Computed values

When Cr on In's site in zinc-blende InP (F-43m) (in its lowest form at each charge) is calculated with r2SCAN, the ΔV_rel (q = -1, EF = EV) is -9.6 Å³, the defect relaxation volume in charge state -1 at EF = E_CBM is -23.3 Å³, the lowest (most negative or least positive) strain derivative of the formation energy among defect orientations, (001) biaxial tension, charge state -1, Fermi level at the valence band maximum is -21 meV/%, the maximum dE_f/dε over defect orientations for biaxial tensile strain in the (001) plane, q = -1, EF at the VBM is 67 meV/%, the minimum ∂E_form/∂ε over orientations, uniaxial tension along [110] with lateral relaxation, charge state -1, Fermi level at Ev is -11 meV/% and the maximum strain derivative of the defect formation energy over orientations, uniaxial tension along [110], charge state -1, Fermi level at the VBM is 33 meV/%.

We ran r²SCAN+rVV10 on the polar Pca2₁ phase of HfO2 with 6.25 cat.% Nd and compensating vacancies on 1.56% of O sites (clamped to the polar phase's (001) plane at -2% biaxial strain, in its own lowest orientation, one quasi-random Hf30Nd2O63 cell) (remark: not checked against measurements) and found that its energy difference from the polar Pca2_1 film, E − E_film(Pca2_1) is -23.6 meV per formula unit.

We ran r²SCAN on HSE06 geometries on Li on Zn's site next to Mg on Zn's site in InGaZnO4 (P2/m) (Ga and Zn ordered in rows, charge 0, spin 1/2, about C1 symmetry, nucleus: Zn with 4 O at 1.97 to 2.03 Å, 2.03 Å from the atom with the most spin) and found that its CQ(⁶⁷Zn) is 12.1 MHz and its integrated spin magnetization in the atom's Voronoi volume is 0.004 electrons.

We ran r²SCAN molecular dynamics on the recoil ejection of HfCl from the surface of aminated monoclinic HfO2(001), with 3.8 bridging NH2 and 3.8 bridging OH per nm², then modified (NH2 replaced by Cl: 3.8 per nm²) (kick along the outward normal to the group HfCl as a whole with ligands that it shared with its neighbours, which has 5 Hf-O and 1 Cl-Hf bonds to the surface and whose Hf lies 2.26 Å below the highest atom, 1.06 nm² cell at 0 K) (remark: not checked against measurements; may be off, as the trajectory didn't conserve energy well) and found that its estimated outward kinetic energy of the ejected HfClO(OH) after a recoil of 14.53 eV is 0.80 eV.

When the H-transfer step from adsorbed CHCHCHCHCHCHO to the Rh(100) surface, CHCHCHCHCHCHO* → CHCHCCHCHCHO* + H* is calculated with harmonic transition-state theory on optB88-vdW//rev-vdW-DF2 (remark: the same calculation in rev-vdW-DF2 missed its lab check on barriers), the log10(kf/s⁻¹) at 200 °C is 8.0, the log10(kf/s⁻¹) at 300 °C is 8.9, the log10(kf/s⁻¹) at 400 °C is 9.5 and the log10 of the site-normalized backward rate constant in s⁻¹ at unit coverages, 300 °C is 7.0.

When O at an interstitial site in hexagonal molybdenum(IV) telluride (in the growth that favours it most, with chemical potentials relative to the elements of -2.78 eV for O) is calculated with r²SCAN+rVV10 with HSE06 band edges (remark: a lower state may be missing; the defect may not keep this charge in a larger cell; not checked against measurements), the formation energy in the -2 charge state with the Fermi level at the valence band maximum is 4.81 eV.

We ran LAK on r²SCAN geometries on Zn2SnO4 (P4122) with Mo on 3.12% of the Zn sites (7.7×10²⁰ cm⁻³) (periodic array of neutral dopants, site beside 6 O, at the undoped r2SCAN lattice, no spin-orbit coupling) (remark: the same calculation in HSE06 missed its lab check) and found that its shift of the absorption onset to higher energy on filling the rigid bands of the undoped host with as many electrons is 0.942 eV, its Drude effective mass of the dopant-free host with as many conduction electrons, modelled with rigid bands is 0.400 mₑ and its unscreened Drude plasma frequency of the pure host with equivalent rigid-band electron doping is 1.63 eV.

We ran r²SCAN+rVV10 on layered hexagonal GaN co-doped with 4.17 cat% Sr and 4.17 cat% Ge, held flat (stress-free, one quasi-random Ga44Sr2Ge2N48 cell) (remark: not checked against measurements) and found that its unit-cell edge length a is 3.342 Å and its unit-cell edge c is 4.707 Å.

We ran RPBE//rev-vdW-DF2 on atomic O adsorbed on Mo(321) precovered with 13.2 O per nm² (1.67 nm² cell) (remark: the same calculation in rev-vdW-DF2 missed its lab check on clean surfaces; the layer rearranges into a lower form than its reference; the clean surface's cell may differ in width) and found that its coverage-induced change in adsorption energy from the clean surface (positive if weaker) is 0.01 eV.

When the bimolecular gas-phase exchange Hf(CH3)Cl3 + Al(CH3)3 → Hf(CH3)2Cl2 + Al(CH3)2Cl is calculated with PW6B95-D3(BJ)//ωB97X-D3(BJ) (remark: not checked against measurements), the enthalpy of reaction at 298 K is 25.3 kJ mol⁻¹.

When substitutional Zn on the Si site at the interstitial-type Frank partial dislocation in elemental silicon (Si) (Fd-3m) (Burgers vector 1/3⟨111⟩, line along ⟨110⟩, fault plane (111), core structure: 5/7 ring, with every atom fourfold, one defect per 15.4 Å of line) is calculated with HSE06 on r²SCAN geometries (remark: not checked against measurements), the thermodynamically stable defect charge state at the core, midgap Fermi level is 0.00 e, the thermodynamically stable defect charge state in bulk, midgap Fermi level is -1 e, the charge transition level ε(+1/0) in the bulk, relative to the VBM is 0.04 eV, the charge transition level ε(0/-1) in the bulk, relative to the VBM is 0.23 eV and the charge transition level ε(-1/-2) in the bulk, relative to the VBM is 0.65 eV.

We ran r2SCAN on interstitial Zr in monoclinic ZrO2 (P21/c) (net spin 0 μB at charge +2 and 1 μB at charge +1) (remark: a lower electronic state was found; from an extrapolated curve; such barriers missed their lab check, and real ones can be far lower) and found that its classical barrier to electron trapping by the defect in charge state +2, from configuration-coordinate curves is 0.03 eV.

We ran r2SCAN on R3m InGaZnO4 with 25% of the In atoms replaced by Pb (3.1×10²¹ cm⁻³) (crystal with Ga and Zn in separate layers, periodic array of neutral dopants, at the undoped r2SCAN lattice) (remark: not checked against measurements) and found that its average linear lattice expansion if the cell were free to relax is 0.747 %, its c-axis lattice strain upon cell relaxation is 0.345 %, its basal-plane strain upon cell relaxation is 0.949 %, its solute lattice expansion coefficient (linear strain per solute number density) is 2.44 Å³ and its calculated energy gap change attributable purely to doping-induced lattice strain is -0.076 eV.

We ran HISS on a pair made of H at an interstitial site and B substituting for Al in wurtzite aluminium nitride (net spin 1 μB at charge 0 and 0 μB at charge -1, in a metastable form at charge 0) (remark: one charge is never the lowest (negative U); from an extrapolated curve; such barriers missed their lab check, and real ones can be far lower) and found that its classical thermal barrier for hole capture from the 1D configuration-coordinate model, starting charge state -1 is 0.67 eV.

When the aqueous cleavage of the Si-Si bond of SiHF-Si on an edge of a ten-atom silicon cage capped with H, as on a (100) face (a cluster model of silicon), by F⁻ with NH4⁺ (3 further explicit waters, etchant at 1 mol/L, its parts already together, an alternative to the lowest path found, associative path) is calculated with LC-ωPBE-D3(BJ)/SMD//B3LYP-D4 (remark: this method missed its lab check; rough, as a constrained structure stands in for a saddle), the Gibbs free energy barrier at 25 °C (largest rise from the reactants or any preceding minimum) is 81.5 kJ mol⁻¹.

We ran HSE06 on a pair made of H at an interstitial site and Hf substituting for Al in corundum (aluminium oxide) (charge -1, spin 1/2, about C1 symmetry, nucleus: H with 1 Al at 1.69 Å and 1 Hf at 1.76 Å, part of the defect, 1.76 Å from the atom with the most spin) and found that its ¹H Fermi contact coupling is -21.2 MHz, its ¹H dipolar hyperfine coupling T (A∥ = a_iso + 2T) is 6.92 MHz, its integrated spin magnetization in the atom's Voronoi volume is 0.068 electrons, its s-orbital spin population in the atom's PAW sphere is -0.005 electrons and its p-orbital spin population in the atom's PAW sphere is 0.002 electrons.

When an In atom (bonded to 4 O; 3.88 Å from the defect) at interstitial H (charge -1; as H on metal; nearest metals Ga at 1.5 Å, In at 2.3 Å, Ga at 3.4 Å, Ga at 3.7 Å and Zn at 3.8 Å) in In-Ga-Zn oxide (amorphous, 3:2:1 metal atomic ratio) is calculated with HSE06 on r²SCAN geometries (remark: such values missed their lab check, which had only other elements; a learned potential made the glass; usually not the lowest form at this charge; includes a lasting rearrangement of the glass), the ¹¹⁵In nuclear quadrupole coupling constant (C_Q) is -144 MHz.

We ran rev-vdW-DF2 on r²SCAN+rVV10 geometries on one CO molecule in amorphous GeSe2 (at one cell's bottleneck, centred 2.44 Å from the nearest atom of the undisturbed glass, closest contact C to Se 2.56 Å) (remark: not checked against measurements; a learned potential made the glass; a lower path may be missing) and found that its ETS − E_gas for permeation (TS: highest point of the easiest path through the glass, gas: free-gas reference state) is 0.74 eV.

When O migration by the interstitial mechanism in Ta2C (P-3m1) (in the slowest direction, along [001]) is calculated with PBEsol + harmonic transition-state theory on rescaled r²SCAN geometries and vibrations (remark: not checked against measurements; one saddle of the network is mostly a move of host atoms, with an assumed prefactor), the base-10 logarithm of the diffusivity D (m²/s) at 100 °C is -65.7, the base-10 logarithm of the diffusivity D (m²/s) at 400 °C is -38.7, the base-10 logarithm of the diffusivity D (m²/s) at 800 °C is -26.2, the diffusion Ea (local Arrhenius slope, 400 °C) is 4.49 eV and the log10 D0 (D0 in m²/s, T = 400 °C) is -5.1.

We ran HSE06 on r²SCAN geometries on an extra Ni atom in amorphous Y2O3 (charge 0, mean over cells' lowest sites) (remark: not checked against measurements; a learned potential made the glass; an electronic state is unsure; the glass settled further in some cells) and found that its insertion energy relative to an isolated Ni atom is -2.27 eV.

We ran r2SCAN on a Zn atom (bonded to 4 O at 1.91 to 2.03 Å) in In-Ga-Zn oxide (amorphous, 5:1:6 metal atomic ratio) (defect-free, quenched sample 6) (remark: such values missed their lab check; a learned potential made the glass) and found that its ⁶⁷Zn NQCC (C_Q) is 30.2 MHz and its asymmetry parameter of the nuclear quadrupole interaction is 0.52.

When an O atom (bonded to 2 In and 2 Zn; 3.72 Å from the defect) at an O vacancy holding one H (charge -1; as H on metal; the missing O was bonded to 4 Zn; nearest metals Zn at 1.6 Å, Zn at 1.6 Å, Zn at 1.8 Å, Zn at 2.1 Å and Zn at 3.3 Å) in amorphous In-Zn oxide (In:Zn = 1:2) is calculated with r2SCAN (remark: such values missed their lab check; a learned potential made the glass; it may ionize in a larger cell; metals trap two of the electrons, and in HSE06 such forms are almost never as stable as charge +1), the ¹⁷O NMR quadrupolar coupling parameter C_Q is -1.39 MHz and the asymmetry parameter of the nuclear quadrupole interaction is 0.32.

We ran r2SCAN on the V_N–O complex in Ta4N5 (I4/m) (the lowest of the inequivalent N sites, O next to 5 Ta and 1 N) and found that its Bader charge on O is -1.40 e and its volume of the O atom's Bader basin is 11.2 Å³.

When a pair made of Ga substituting for Si and B substituting for C in 4H-carborundum (4H polytype, charge -1, spin 1/2, on the hexagonal site of Si and the quasi-cubic site of C, about Cs symmetry, nucleus: C with 4 Si at 1.88 to 1.90 Å, 2.99 Å from the atom with the most spin) is calculated with DD-PBE0 on HSE06 geometries, the isotropic ¹³C hyperfine coupling constant is 12.3 MHz, the b(¹³C) (where A∥ = a + 2b) is 3.64 MHz and the integrated spin magnetization in the atom's Voronoi volume is 0.035 electrons.

When the reaction of TiBr4 with PH3 to form Ti(PH2)Br3 and HBr in the gas phase is calculated with ωB97X-D3(BJ), the S(products) − S(reactants) at 298 K and 1 bar is 22.4 J/(mol K) and the reaction zero-point energy change ΔE_ZPE is -5.7 kJ mol⁻¹.

When I-covered Ru(0001) at a coverage of 7.9 I atoms/nm², starting from the clean surface (0.76 nm² cell) is calculated with RPBE//r²SCAN+rVV10 (remark: r2SCAN+rVV10 missed its lab check on level shifts), the E_vac − EF is 4.15 eV and the work-function difference, modified minus unmodified surface is -0.65 eV.

We ran PBEsol ΔSCF on r²SCAN+rVV10 geometries on a C atom (in C5HF6O2; bonded to O and 2 C, and to N of the surface; one of 2 alike) of reacted hexafluoroacetylacetone (enol) (split into C5HF6O2 (on N and Si) and H (on N)) on bare β-Si3N4(0001) (coverage 0.67 per nm²) (remark: its lab check passed, but had no case like this; the surface is metastable, as it has a lower form; other products may be lower) and found that its EB(C 1s) (adsorbate-free surface E_vac = 0, calibrated to one experimental line) is 293.70 eV.

When surface-bound N atom on Al-terminated Ni2Al3(10-11) is calculated with r²SCAN+rVV10//rev-vdW-DF2 (remark: the same calculation in rev-vdW-DF2 missed its lab check), the ΔEf [NH3(g)/H2(g) reference] is -1.39 eV.

We ran LAK on r²SCAN geometries on a Zn atom (bonded to 5 O; 2.79 Å from the defect) at interstitial H (charge +1; as a hydroxyl; nearest metals Zn at 2.3 Å, Zn at 2.4 Å, Zn at 2.6 Å, Zn at 2.7 Å and Zn at 2.8 Å) in In-Zn-O in the amorphous phase (In:Zn at. ratio 1:5) (remark: such values missed their lab check; a learned potential made the glass; includes a lasting rearrangement of the glass) and found that its ⁶⁷Zn NQCC (C_Q) is 9.2 MHz.

When the oxygen vacancy near the interface between amorphous Al2O3 and ZnO(11-20) (3.8 Å into the ZnO from interface 1, at a site bonded to 4 Zn) is calculated with HSE06 (remark: one site in one model), the total spin magnetisation in charge state +2 is 0.00 μ_B and the R_min(Zn-Zn) across the vacancy (charge +2) is 3.97 Å.

We ran HSE06-D3(BJ)//r²SCAN+rVV10 on the reaction O-InMe2* + MeNH2 → O-InMe(NHMe)* + CH4 (co-reactant's ligand exchange; following O-H* + InMe3 → O-InMe2* + CH4; the grafted In is bonded to one O and one OH of the surface) on (101) surface of α-cristobalite SiO2 with 4.9 Q³ silanols per nm² (1.63 nm² cell) (remark: not checked against measurements; includes a rearrangement of the surface) and found that its E_ads before reaction (negative = bound) is -1.07 eV.

We ran r²SCAN+rVV10 on RuCpEt(CO)2 adsorbed on bare β-Mo2N(001) (coverage 0.69 per nm², intact) (remark: partly dissociated, with a bond stretched by over 18%; the surface is metastable, as it has a lower form) and found that its shortest bond from adsorbate H to surface Mo is 2.03 Å.